DFT results

Task: estimate the DD-PBE0 on HSE06 geometries result for substitutional B adjacent to C at an interstitial site in silicon-I (charge 0, spin 1/2, about C2v symmetry, nucleus: Si with 4 Si at 2.35 to 2.36 Å, 5.41 Å from the atom with the most spin, mean of 4 alike).
Answer: net unpaired spin inside the atomic Voronoi polyhedron 0.010 electrons